Computed values

[r2SCAN] LaCuO3 [Ama2]: isochoric specific heat at 298 K = 0.394 J/(g K)